Relaxed structures from a DFT study of Ti(OiPr)4 adsorbed on bare rutile TiO2(110)

They can include metastable forms and reference structures, such as a clean host or a free molecule. Learned potentials proposed many of the starting structures, and made any amorphous part.

A slab (C12H44O108Ti49), relaxed in r2SCAN+rVV10 with the first 72 atoms held:
213
Lattice="13.4659 0 0 -6.2412 11.3637 0 0 0 34" pbc="T T F"
H 0.753 0.41 5
H 3.339 1.83 5
H 5.926 3.251 5
H 8.512 4.671 5
H -2.368 6.092 5
H 0.219 7.512 5
H 2.805 8.933 5
H 5.391 10.353 5
H 6.344 0.696 5.433
O 2.668 1.247 5.391
H 8.93 2.116 5.433
O 5.254 2.667 5.391
H 11.517 3.537 5.433
O 7.84 4.088 5.391
H 0.637 4.957 5.433
O 10.427 5.508 5.391
H 3.224 6.378 5.433
O -0.453 6.929 5.391
H 5.81 7.798 5.433
O 2.134 8.349 5.391
H 8.396 9.219 5.433
O 4.72 9.77 5.391
H -2.483 10.639 5.433
O 7.306 11.19 5.391
O 6.733 0 6.001
O 9.319 1.421 6.001
O -1.56 2.841 6.001
O 1.026 4.261 6.001
O 3.612 5.682 6.001
O 6.199 7.102 6.001
O -4.681 8.523 6.001
O -2.095 9.943 6.001
Ti 0 0 7.27
O 11.562 0.402 7.27
Ti 8.026 0.71 7.27
O 4.49 1.019 7.27
Ti 2.586 1.421 7.27
O 0.682 1.822 7.27
Ti 10.612 2.131 7.27
O 7.077 2.439 7.27
Ti 5.173 2.841 7.27
O 3.269 3.243 7.27
Ti -0.267 3.551 7.27
O 9.663 3.86 7.27
Ti 7.759 4.261 7.27
O 5.855 4.663 7.27
Ti 2.319 4.972 7.27
O -1.217 5.28 7.27
Ti -3.121 5.682 7.27
O 8.441 6.084 7.27
Ti 4.905 6.392 7.27
O 1.37 6.7 7.27
Ti -0.534 7.102 7.27
O -2.438 7.504 7.27
Ti 7.492 7.813 7.27
O 3.956 8.121 7.27
Ti 2.052 8.523 7.27
O 0.148 8.925 7.27
Ti -3.388 9.233 7.27
O 6.542 9.541 7.27
Ti 4.638 9.943 7.27
O 2.735 10.345 7.27
Ti -0.801 10.653 7.27
O -4.337 10.962 7.27
O 6.733 0 8.538
O 9.319 1.421 8.538
O -1.56 2.841 8.538
O 1.026 4.261 8.538
O 3.612 5.682 8.538
O 6.199 7.102 8.538
O -4.681 8.523 8.538
O -2.095 9.943 8.538
O 2.606 1.4 9.295
O 5.218 2.837 9.3
O 7.799 4.251 9.333
O 10.349 5.653 9.334
O -0.539 7.072 9.3
O 2.075 8.504 9.295
O 4.656 9.922 9.302
O -6.216 11.346 9.302
Ti 3.935 2.124 10.426
Ti 0.752 7.774 10.427
O 4.84 0.408 10.548
Ti 1.332 0.689 10.463
O 11.252 0.981 10.531
O 0.375 2.405 10.538
Ti 6.549 3.554 10.497
O 2.955 3.829 10.533
O 5.536 5.254 10.549
O 1.711 6.084 10.547
Ti -1.857 6.336 10.496
O 8.122 6.679 10.544
Ti 3.363 9.194 10.463
O -0.169 9.509 10.533
Ti 5.962 10.619 10.452
O 2.419 10.924 10.537
O 7.427 1.822 10.58
O 10.012 3.238 10.592
O -0.873 4.66 10.577
Ti 9.085 4.933 10.606
O 4.302 7.511 10.562
O -2.754 8.098 10.553
O 6.885 8.931 10.555
O -3.997 10.349 10.562
Ti 9.346 1.383 10.672
Ti -1.533 2.807 10.672
Ti 1.045 4.241 10.671
Ti 3.629 5.657 10.669
Ti 6.227 7.068 10.659
Ti -4.657 8.49 10.661
Ti -2.074 9.924 10.671
Ti 0.512 11.34 10.672
O 2.606 1.411 11.832
O 5.165 2.825 11.815
O -0.499 7.102 11.815
O 2.063 8.511 11.831
O 4.656 9.936 11.841
O -6.23 11.353 11.841
O 7.761 4.274 11.9
O -3.118 5.695 11.9
O 9.363 1.354 12.52
O -1.515 2.779 12.52
O 1.062 4.226 12.523
O 3.614 5.666 12.518
O 6.243 7.076 12.52
O 8.791 8.48 12.522
O -2.072 9.947 12.519
O 0.515 11.313 12.524
Ti 2.612 1.394 13.618
Ti 5.172 2.829 13.596
Ti -0.508 7.101 13.596
Ti 2.074 8.496 13.617
Ti 4.66 9.919 13.629
Ti -6.222 11.345 13.629
Ti 7.769 4.191 13.818
Ti -3.061 5.658 13.819
O 7.055 2.421 13.86
O 9.676 3.859 13.878
O 5.848 4.584 13.9
O -1.182 5.302 13.884
O -2.358 7.481 13.877
O 3.958 8.142 13.941
O -4.344 10.98 13.946
O 11.611 0.328 13.985
Ti 8.056 0.665 13.979
O 4.478 1.036 13.959
O 0.729 1.75 13.977
Ti 10.639 2.103 13.985
O 3.299 3.174 13.961
Ti -0.231 3.514 13.979
Ti 2.334 4.954 14.004
Ti 4.92 6.367 13.97
O 1.377 6.728 13.955
Ti 7.513 7.791 13.971
O 0.203 8.868 13.963
Ti -3.362 9.22 13.974
O 6.542 9.56 13.975
O 2.786 10.273 13.98
Ti -0.779 10.639 14.005
O 8.488 6 14.157
O 6.201 7.082 15.047
O 9.328 1.414 15.056
O -1.543 2.835 15.058
O 1.036 4.247 15.072
O 3.637 5.666 15.068
O -4.649 8.511 15.051
O -2.076 9.915 15.07
O 0.512 11.36 15.074
H 6.077 2.848 15.9
O -2.991 5.792 15.947
H -1.107 6.582 15.901
O 7.639 4.165 15.954
C 6.65 3.373 16.673
Ti 8.751 5.51 16.737
C -1.82 6.256 16.669
H -1.093 4.233 16.845
H 5.231 4.999 16.777
H 7.147 8.709 16.758
H -2.616 8.248 16.898
H 8.069 1.776 16.963
O 7.929 6.938 17.323
C 5.715 4.283 17.439
C -1.165 5.136 17.448
C 7.307 2.31 17.527
H 5.306 7.259 17.509
C -2.173 7.463 17.511
H -0.156 5.443 17.729
C 7.26 8.141 17.685
H 6.544 1.594 17.841
H 4.94 3.681 17.92
H -1.268 7.858 17.976
O 9.239 4.713 18.244
H 6.257 4.823 18.218
C 5.887 7.819 18.24
H -4.387 9.187 18.179
H -2.872 7.19 18.306
H 7.76 2.753 18.412
H -1.726 4.915 18.353
H 5.36 8.749 18.464
C 8.129 8.931 18.645
H 7.619 9.856 18.921
H 5.959 7.238 19.163
H 10.929 3.18 19.52
C 9.461 4.763 19.648
H 8.32 8.361 19.558
H 10.2 5.556 19.826
H 9.312 2.634 19.978
H 7.759 6.044 19.987
C 10.043 3.434 20.101
H 7.439 4.321 20.261
C 8.178 5.116 20.377
H 10.318 3.491 21.156
H 8.378 5.246 21.442

A slab (C12H44O108Ti49), relaxed in r2SCAN+rVV10 with the first 72 atoms held:
213
Lattice="13.4659 0 0 -6.2412 11.3637 0 0 0 34" pbc="T T F"
H 0.753 0.41 5
H 3.339 1.83 5
H 5.926 3.251 5
H 8.512 4.671 5
H -2.368 6.092 5
H 0.219 7.512 5
H 2.805 8.933 5
H 5.391 10.353 5
H 6.344 0.696 5.433
O 2.668 1.247 5.391
H 8.93 2.116 5.433
O 5.254 2.667 5.391
H 11.517 3.537 5.433
O 7.84 4.088 5.391
H 0.637 4.957 5.433
O 10.427 5.508 5.391
H 3.224 6.378 5.433
O -0.453 6.929 5.391
H 5.81 7.798 5.433
O 2.134 8.349 5.391
H 8.396 9.219 5.433
O 4.72 9.77 5.391
H -2.483 10.639 5.433
O 7.306 11.19 5.391
O 6.733 0 6.001
O 9.319 1.421 6.001
O -1.56 2.841 6.001
O 1.026 4.261 6.001
O 3.612 5.682 6.001
O 6.199 7.102 6.001
O -4.681 8.523 6.001
O -2.095 9.943 6.001
Ti 0 0 7.27
O 11.562 0.402 7.27
Ti 8.026 0.71 7.27
O 4.49 1.019 7.27
Ti 2.586 1.421 7.27
O 0.682 1.822 7.27
Ti 10.612 2.131 7.27
O 7.077 2.439 7.27
Ti 5.173 2.841 7.27
O 3.269 3.243 7.27
Ti -0.267 3.551 7.27
O 9.663 3.86 7.27
Ti 7.759 4.261 7.27
O 5.855 4.663 7.27
Ti 2.319 4.972 7.27
O -1.217 5.28 7.27
Ti -3.121 5.682 7.27
O 8.441 6.084 7.27
Ti 4.905 6.392 7.27
O 1.37 6.7 7.27
Ti -0.534 7.102 7.27
O -2.438 7.504 7.27
Ti 7.492 7.813 7.27
O 3.956 8.121 7.27
Ti 2.052 8.523 7.27
O 0.148 8.925 7.27
Ti -3.388 9.233 7.27
O 6.542 9.541 7.27
Ti 4.638 9.943 7.27
O 2.735 10.345 7.27
Ti -0.801 10.653 7.27
O -4.337 10.962 7.27
O 6.733 0 8.538
O 9.319 1.421 8.538
O -1.56 2.841 8.538
O 1.026 4.261 8.538
O 3.612 5.682 8.538
O 6.199 7.102 8.538
O -4.681 8.523 8.538
O -2.095 9.943 8.538
O 2.583 1.393 9.298
O 5.196 2.83 9.296
O 7.775 4.246 9.304
O -3.1 5.669 9.304
O -0.52 7.085 9.296
O 2.094 8.519 9.297
O 4.673 9.938 9.328
O 7.226 11.34 9.329
Ti 3.883 2.084 10.426
Ti 0.816 7.792 10.426
O 4.831 0.405 10.546
Ti 1.274 0.65 10.489
Ti 6.487 3.513 10.465
O 2.951 3.83 10.535
Ti 9.08 4.942 10.456
O 5.542 5.249 10.548
O 1.716 6.09 10.547
Ti -1.788 6.363 10.465
O 8.127 6.667 10.541
O -2.753 8.088 10.546
Ti 3.422 9.232 10.49
O -0.165 9.514 10.533
O 11.242 0.998 10.565
O 7.418 1.831 10.557
O 0.362 2.414 10.56
O 10.005 3.252 10.553
O -0.875 4.671 10.559
O 4.304 7.505 10.572
O 6.89 8.921 10.577
O -3.992 10.344 10.571
Ti 5.961 10.621 10.588
O 2.418 10.938 10.558
Ti 9.342 1.396 10.675
Ti -1.539 2.813 10.676
Ti 1.052 4.232 10.672
Ti 3.637 5.654 10.672
Ti 6.221 7.074 10.675
Ti -4.658 8.492 10.674
Ti -2.07 9.912 10.668
Ti 0.512 11.334 10.669
O 2.62 1.427 11.809
O 5.183 2.832 11.832
O 7.777 4.255 11.845
O -3.111 5.671 11.845
O -0.518 7.096 11.832
O 2.044 8.504 11.809
O 4.652 9.933 11.889
O -6.226 11.354 11.889
O 9.336 1.424 12.527
O 11.906 2.835 12.531
O 1.043 4.265 12.522
O 3.632 5.638 12.523
O 6.235 7.071 12.531
O 8.803 8.48 12.526
O -2.055 9.908 12.519
O 0.49 11.359 12.519
Ti 2.614 1.415 13.589
Ti 5.188 2.829 13.619
Ti 7.777 4.25 13.634
Ti -3.106 5.666 13.634
Ti -0.519 7.09 13.619
Ti 2.056 8.502 13.59
Ti 0.047 -0.001 13.792
Ti 4.624 9.916 13.792
O 0.751 1.802 13.876
O 3.92 8.111 13.864
O 2.726 10.284 13.868
O -4.295 10.993 13.854
O 11.601 0.349 13.996
Ti 8.032 0.705 13.977
O 4.494 1.053 13.952
Ti 10.632 2.115 14
O 7.071 2.472 13.96
O 3.32 3.192 13.962
Ti -0.253 3.548 13.985
O 9.655 3.889 13.981
O 5.901 4.606 13.971
Ti 2.335 4.958 14.001
O -1.229 5.308 13.963
O 8.483 6.024 13.991
Ti 4.925 6.367 13.985
O 1.351 6.722 13.953
O -2.401 7.441 13.969
Ti 7.505 7.797 13.998
O 0.177 8.86 13.962
Ti -3.362 9.21 13.976
O 6.535 9.565 13.994
Ti -0.786 10.639 13.999
O 9.332 1.389 15.068
O -1.531 2.819 15.077
O 1.042 4.239 15.071
O 3.627 5.68 15.071
O 6.2 7.098 15.077
O -4.665 8.53 15.066
O -2.09 9.936 15.067
O 0.515 11.346 15.067
H 2.014 1.014 15.832
H 2.681 8.854 15.835
O 0.209 0.066 15.941
O 4.473 9.828 15.943
C 1.339 0.67 16.625
C 3.345 9.22 16.627
Ti 5.966 10.607 16.819
H 0.225 2.508 16.858
H 4.451 7.381 16.875
H -3.945 10.116 16.875
H 2.376 11.135 16.855
H 9.736 2.294 17.326
H 8.468 7.543 17.261
C 0.911 1.882 17.426
C 3.781 8.023 17.445
C 2.574 10.238 17.436
C -4.145 11.017 17.45
H 1.794 2.477 17.671
H 2.901 7.44 17.721
H 1.618 9.803 17.735
H 3.05 0.087 17.756
O 6.65 9.327 17.803
O 11.54 0.494 17.851
C 8.364 7.718 18.331
H 3.129 10.507 18.337
H -4.713 10.757 18.345
H 0.44 1.57 18.36
C 9.832 2.107 18.396
H 6.25 7.443 18.41
H 4.275 8.353 18.36
H 11.946 2.362 18.503
C 6.972 8.231 18.648
H -4.337 8.431 18.642
H 9.055 1.405 18.698
C 11.216 1.574 18.716
H 9.678 3.043 18.937
H 8.529 6.78 18.865
C 6.808 8.66 20.094
C 11.366 1.112 20.153
H 12.373 0.734 20.337
H 5.799 9.032 20.28
H 7.52 9.453 20.335
H 10.652 0.314 20.369
H 11.177 1.941 20.837
H 6.995 7.815 20.76

A slab (C12H44O108Ti49), relaxed in r2SCAN+rVV10 with the first 72 atoms held:
213
Lattice="13.4659 0 0 -6.2412 11.3637 0 0 0 34" pbc="T T F"
H 0.753 0.41 5
H 3.339 1.83 5
H 5.926 3.251 5
H 8.512 4.671 5
H -2.368 6.092 5
H 0.219 7.512 5
H 2.805 8.933 5
H 5.391 10.353 5
H 6.344 0.696 5.433
O 2.668 1.247 5.391
H 8.93 2.116 5.433
O 5.254 2.667 5.391
H 11.517 3.537 5.433
O 7.84 4.088 5.391
H 0.637 4.957 5.433
O 10.427 5.508 5.391
H 3.224 6.378 5.433
O -0.453 6.929 5.391
H 5.81 7.798 5.433
O 2.134 8.349 5.391
H 8.396 9.219 5.433
O 4.72 9.77 5.391
H -2.483 10.639 5.433
O 7.306 11.19 5.391
O 6.733 0 6.001
O 9.319 1.421 6.001
O -1.56 2.841 6.001
O 1.026 4.261 6.001
O 3.612 5.682 6.001
O 6.199 7.102 6.001
O -4.681 8.523 6.001
O -2.095 9.943 6.001
Ti 0 0 7.27
O 11.562 0.402 7.27
Ti 8.026 0.71 7.27
O 4.49 1.019 7.27
Ti 2.586 1.421 7.27
O 0.682 1.822 7.27
Ti 10.612 2.131 7.27
O 7.077 2.439 7.27
Ti 5.173 2.841 7.27
O 3.269 3.243 7.27
Ti -0.267 3.551 7.27
O 9.663 3.86 7.27
Ti 7.759 4.261 7.27
O 5.855 4.663 7.27
Ti 2.319 4.972 7.27
O -1.217 5.28 7.27
Ti -3.121 5.682 7.27
O 8.441 6.084 7.27
Ti 4.905 6.392 7.27
O 1.37 6.7 7.27
Ti -0.534 7.102 7.27
O -2.438 7.504 7.27
Ti 7.492 7.813 7.27
O 3.956 8.121 7.27
Ti 2.052 8.523 7.27
O 0.148 8.925 7.27
Ti -3.388 9.233 7.27
O 6.542 9.541 7.27
Ti 4.638 9.943 7.27
O 2.735 10.345 7.27
Ti -0.801 10.653 7.27
O -4.337 10.962 7.27
O 6.733 0 8.538
O 9.319 1.421 8.538
O -1.56 2.841 8.538
O 1.026 4.261 8.538
O 3.612 5.682 8.538
O 6.199 7.102 8.538
O -4.681 8.523 8.538
O -2.095 9.943 8.538
O 2.603 1.401 9.301
O 5.196 2.826 9.3
O 7.782 4.244 9.294
O -3.074 5.685 9.305
O -0.5 7.093 9.34
O 2.053 8.494 9.335
O 4.63 9.915 9.3
O -6.221 11.346 9.294
Ti 9.103 4.989 10.43
Ti 5.911 10.632 10.426
O 4.833 0.411 10.549
Ti 1.3 0.689 10.459
O 11.245 0.988 10.533
Ti 3.905 2.108 10.451
O 0.366 2.402 10.536
O 10.012 3.25 10.546
Ti 6.497 3.551 10.456
O 2.956 3.824 10.531
O 5.547 5.248 10.535
Ti -1.75 6.409 10.515
O 8.127 6.673 10.536
O 6.88 8.927 10.543
Ti 3.302 9.191 10.496
O -0.173 9.521 10.542
O 7.415 1.827 10.56
O -0.867 4.665 10.579
O 1.719 6.079 10.589
O 4.297 7.502 10.575
Ti 0.778 7.787 10.616
O -2.759 8.097 10.559
O -3.992 10.354 10.558
O 2.417 10.94 10.551
Ti 9.329 1.417 10.668
Ti -1.55 2.832 10.668
Ti 1.048 4.236 10.668
Ti 3.631 5.66 10.669
Ti 6.209 7.099 10.667
Ti -4.671 8.515 10.668
Ti -2.073 9.92 10.655
Ti 0.51 11.342 10.655
O 2.603 1.413 11.839
O 5.182 2.832 11.838
O 7.774 4.252 11.825
O 10.34 5.657 11.83
O 4.674 9.941 11.816
O -6.23 11.351 11.83
O -0.523 7.114 11.914
O 2.051 8.54 11.906
O 9.34 1.427 12.515
O -1.537 2.799 12.522
O 1.06 4.201 12.517
O 3.655 5.626 12.518
O 6.229 7.075 12.521
O 8.773 8.521 12.515
O -2.049 9.934 12.515
O 0.494 11.317 12.518
Ti 2.606 1.402 13.626
Ti 5.19 2.825 13.624
Ti 7.782 4.231 13.608
Ti 10.332 5.682 13.618
Ti 4.658 9.947 13.597
Ti -6.222 11.337 13.615
O -2.436 7.448 13.846
Ti 2.114 8.493 13.826
O 7.066 2.459 13.937
O 9.642 3.873 13.938
O -1.244 5.271 13.901
O 8.462 6.017 13.945
O 1.38 6.705 13.88
Ti -0.541 7.021 13.853
O 3.989 8.147 13.894
O 2.815 10.329 13.87
O -4.339 10.988 13.944
O 11.615 0.349 13.957
Ti 8.054 0.698 13.968
O 4.486 1.04 13.977
O 0.73 1.753 13.978
Ti 10.633 2.119 13.998
O 3.314 3.172 13.976
Ti -0.233 3.503 13.972
O 5.898 4.592 13.972
Ti 2.342 4.95 13.981
Ti 4.94 6.353 13.975
Ti 7.5 7.803 13.999
Ti -3.378 9.219 13.964
O 6.548 9.574 13.964
Ti -0.782 10.64 13.959
O 0.197 8.848 14.212
O 6.76 0.004 15.042
O 1.036 4.252 15.049
O -2.096 9.922 15.037
O 9.335 1.399 15.066
O -1.544 2.84 15.069
O 3.628 5.676 15.053
O 6.21 7.085 15.068
O -4.646 8.49 15.064
H -2.76 5.061 15.878
O 2.187 8.673 15.941
H 4.09 9.431 15.932
H -3.365 6.784 16.034
O -0.654 7.075 15.983
C -2.826 5.96 16.502
H 4.789 0.194 16.65
Ti 0.417 8.521 16.664
C 3.356 9.105 16.683
H -0.619 4.387 16.799
H 4.251 7.149 16.759
H 2.593 11.108 16.922
C -1.449 6.366 16.993
O -0.401 9.947 17.258
H 10.048 5.651 17.368
C 3.958 7.943 17.44
C -0.683 5.18 17.54
C 3.016 10.312 17.534
C -1.144 11.107 17.597
H 6.859 0.968 17.733
H 0.323 5.466 17.844
H -1.602 7.102 17.786
H -2.959 9.972 17.792
H 4.845 8.284 17.978
H 3.926 10.69 18.005
H 3.239 7.543 18.151
C 5.99 0.716 18.341
O 0.832 7.848 18.281
H 2.308 10.05 18.324
H -1.216 4.791 18.411
C -2.379 10.69 18.372
H 3.235 0.198 18.571
H 5.437 1.633 18.555
H 6.329 0.291 19.289
H -2.1 10.243 19.33
C 0.64 8.26 19.633
H 0.497 9.35 19.623
H -1.5 7.909 19.67
H 2.755 8.439 20.086
H -0.516 6.522 20.179
C -0.604 7.609 20.213
H 2.064 6.84 20.405
C 1.873 7.915 20.45
H -0.726 7.913 21.254
H 1.714 8.195 21.493

A slab (C12H44O108Ti49), relaxed in r2SCAN+rVV10 with the first 72 atoms held:
213
Lattice="13.4659 0 0 -6.2412 11.3637 0 0 0 34" pbc="T T F"
H 0.753 0.41 5
H 3.339 1.83 5
H 5.926 3.251 5
H 8.512 4.671 5
H -2.368 6.092 5
H 0.219 7.512 5
H 2.805 8.933 5
H 5.391 10.353 5
H 6.344 0.696 5.433
O 2.668 1.247 5.391
H 8.93 2.116 5.433
O 5.254 2.667 5.391
H 11.517 3.537 5.433
O 7.84 4.088 5.391
H 0.637 4.957 5.433
O 10.427 5.508 5.391
H 3.224 6.378 5.433
O -0.453 6.929 5.391
H 5.81 7.798 5.433
O 2.134 8.349 5.391
H 8.396 9.219 5.433
O 4.72 9.77 5.391
H -2.483 10.639 5.433
O 7.306 11.19 5.391
O 6.733 0 6.001
O 9.319 1.421 6.001
O -1.56 2.841 6.001
O 1.026 4.261 6.001
O 3.612 5.682 6.001
O 6.199 7.102 6.001
O -4.681 8.523 6.001
O -2.095 9.943 6.001
Ti 0 0 7.27
O 11.562 0.402 7.27
Ti 8.026 0.71 7.27
O 4.49 1.019 7.27
Ti 2.586 1.421 7.27
O 0.682 1.822 7.27
Ti 10.612 2.131 7.27
O 7.077 2.439 7.27
Ti 5.173 2.841 7.27
O 3.269 3.243 7.27
Ti -0.267 3.551 7.27
O 9.663 3.86 7.27
Ti 7.759 4.261 7.27
O 5.855 4.663 7.27
Ti 2.319 4.972 7.27
O -1.217 5.28 7.27
Ti -3.121 5.682 7.27
O 8.441 6.084 7.27
Ti 4.905 6.392 7.27
O 1.37 6.7 7.27
Ti -0.534 7.102 7.27
O -2.438 7.504 7.27
Ti 7.492 7.813 7.27
O 3.956 8.121 7.27
Ti 2.052 8.523 7.27
O 0.148 8.925 7.27
Ti -3.388 9.233 7.27
O 6.542 9.541 7.27
Ti 4.638 9.943 7.27
O 2.735 10.345 7.27
Ti -0.801 10.653 7.27
O -4.337 10.962 7.27
O 6.733 0 8.538
O 9.319 1.421 8.538
O -1.56 2.841 8.538
O 1.026 4.261 8.538
O 3.612 5.682 8.538
O 6.199 7.102 8.538
O -4.681 8.523 8.538
O -2.095 9.943 8.538
O 2.609 1.403 9.296
O 5.19 2.82 9.302
O 7.783 4.245 9.302
O -3.101 5.662 9.295
O -0.49 7.1 9.299
O 2.091 8.514 9.333
O 4.642 9.914 9.334
O 7.22 11.333 9.3
Ti 1.288 0.669 10.427
Ti -1.772 6.385 10.426
O 11.245 0.995 10.549
Ti 3.896 2.095 10.463
O 0.367 2.409 10.533
Ti 6.497 3.516 10.452
O 2.952 3.822 10.539
O -0.869 4.669 10.547
Ti 9.094 4.945 10.463
O 5.543 5.243 10.531
O 8.133 6.667 10.538
Ti 0.841 7.817 10.497
O -2.751 8.092 10.534
O -3.998 10.346 10.548
Ti 5.904 10.593 10.496
O 2.414 10.941 10.545
O 4.835 0.409 10.562
O 7.419 1.829 10.554
O 10.003 3.247 10.562
O 1.72 6.085 10.577
O 4.305 7.499 10.592
O 6.886 8.922 10.579
Ti 3.378 9.194 10.606
O -0.172 9.516 10.553
Ti 9.345 1.384 10.659
Ti -1.537 2.818 10.668
Ti 1.045 4.24 10.671
Ti 3.638 5.646 10.672
Ti 6.227 7.065 10.672
Ti -4.66 8.498 10.672
Ti -2.078 9.921 10.671
Ti 0.518 11.332 10.661
O 0.031 0.006 11.816
O 2.598 1.407 11.832
O 5.189 2.834 11.841
O 7.769 4.251 11.841
O -3.102 5.674 11.831
O -0.539 7.081 11.816
O 2.054 8.536 11.901
O 4.641 9.956 11.9
O 9.328 1.377 12.52
O -1.537 2.838 12.518
O 1.046 4.22 12.524
O 3.65 5.618 12.521
O 6.242 7.037 12.52
O -4.64 8.483 12.524
O -2.099 9.934 12.519
O 0.535 11.344 12.521
Ti 0.023 0.002 13.596
Ti 2.607 1.393 13.618
Ti 5.191 2.823 13.629
Ti 7.779 4.24 13.629
Ti -3.097 5.657 13.617
Ti -0.534 7.088 13.596
Ti 2.052 8.469 13.82
Ti 4.704 9.907 13.818
O 11.644 0.374 13.899
O 4.491 1.043 13.946
O 9.656 3.878 13.942
O 1.345 6.692 13.887
O 3.961 8.118 13.88
O 0.137 8.854 13.877
O 6.581 9.558 13.861
Ti 8.046 0.691 13.97
O 0.736 1.768 13.961
Ti 10.639 2.114 13.97
O 7.073 2.458 13.975
O 3.317 3.173 13.977
Ti -0.247 3.538 14.004
O 5.903 4.591 13.984
Ti 2.344 4.931 13.98
O -1.231 5.298 13.955
O 8.487 6.01 13.979
Ti 4.928 6.364 13.985
O -2.407 7.436 13.963
Ti 7.527 7.772 13.979
Ti -3.375 9.215 14.005
Ti -0.791 10.634 13.974
O -4.333 10.99 13.959
O 2.792 10.271 14.152
O 9.347 1.415 15.046
O -1.548 2.82 15.068
O 1.045 4.253 15.072
O 3.62 5.673 15.058
O 6.212 7.1 15.056
O 8.789 8.512 15.073
O -2.068 9.921 15.07
O 0.497 11.338 15.05
H 0.224 7.32 15.904
O 1.903 8.486 15.949
H 6.743 10.615 15.902
O 4.793 10.003 15.956
H 7.453 1.488 16.749
C 0.882 7.748 16.671
Ti 3.062 9.791 16.742
C 5.992 10.412 16.675
H 11.626 1.12 16.778
H 2.197 6.048 16.848
H -0.374 9.488 16.898
H 6.581 8.359 16.961
O 2.296 11.251 17.323
C 11.968 0.326 17.441
H 9.668 2.278 17.479
C 1.477 6.596 17.452
C 0.053 8.695 17.512
C 6.536 9.287 17.528
C 7.879 1.1 17.677
H 0.676 5.911 17.737
H 7.547 9.548 17.847
H 12.891 0.655 17.923
H -0.765 8.143 17.98
H 6.028 0.123 18.196
H 11.22 0.161 18.219
C 8.888 2.095 18.216
O 3.471 8.958 18.253
H 0.659 9.141 18.305
H 8.383 3.04 18.43
H 1.968 6.953 18.355
H 5.915 9.138 18.41
C 6.754 0.797 18.648
H 6.244 1.724 18.916
H 9.344 1.736 19.142
H 7.14 0.342 19.564
H 3.837 6.722 19.564
C 3.304 8.816 19.658
H 2.236 8.629 19.836
H 5.173 7.792 20.006
H 3.155 10.946 19.967
C 4.104 7.614 20.131
H 4.772 10.28 20.262
C 3.702 10.095 20.372
H 3.906 7.431 21.189
H 3.476 10.012 21.437
